Calculated properties

compound	space group	case	theory	computed minimum direct band gap [eV]
BaSeS	Cc, no. 9	(010) face, 7.4 Å thick film	PBE0@PBE	2.756